According to transition-state theory on r²SCAN+rVV10, the reaction O-SiH(NMe2)2* + H2O → O-SiH(NMe2)(OH)* + HNMe2 (co-reactant's ligand exchange; following O-H* + SiH(NMe2)3 → O-SiH(NMe2)2* + HNMe2; the grafted Si is bonded to one O of the surface) on α-cristobalite SiO2(101) with 4.9 single silanols per nm² (1.63 nm² cell) (remark: this method missed its lab check on barriers; a higher saddle may lie on the way) has a log10 k_ads→TS (k in s⁻¹) at 300 °C of 5.0 and a log10 k_ads→TS (k in s⁻¹) at 400 °C of 6.0. According to transition-state theory on r²SCAN+rVV10, the reaction SiH2Cl2(g) → SiHCl2* + H* (dissociative adsorption) at neighbouring atoms of two dimers in one row (bare Si and bare Si) on clean Si(001) 2×1 (2.36 nm² simulation cell) (remark: this method missed its lab check on barriers; the path was followed in a higher electronic state) has a log10 k_ads→TS (k in s⁻¹) at 800 °C of 10.8 and a log10 k_ads→TS (k in s⁻¹) at 1000 °C of 11.0. According to transition-state theory on RPBE//r²SCAN+rVV10, the reaction H2O(g) → OH* + H* (dissociative adsorption) at neighbouring atoms of two dimers in one row (bare Ge and bare Ge) on clean Si(001) 2×1 (2.36 nm² simulation cell) (remark: r2SCAN+rVV10 missed its lab check on barriers; a state with two lone dangling bonds may have a lower, spin-polarized form; the adsorbed state is at another site) has a log10 k_ads→TS (k in s⁻¹) at 400 °C of 5.5, a log10 k_ads→TS (k in s⁻¹) at 600 °C of 7.1 and a log10 k_ads→TS (k in s⁻¹) at 800 °C of 8.1.